C5H5FBrN (space group P21/m), at 6 GPa / LDA / hole mass (harmonic mean over directions): 1.838 m_e
CsYHgSe$_3$ (cesium yttrium mercury selenide) (space group #63), -0.75% uniaxial strain along [010] / TASK / hole mass (harmonic mean over directions): 0.593 m_e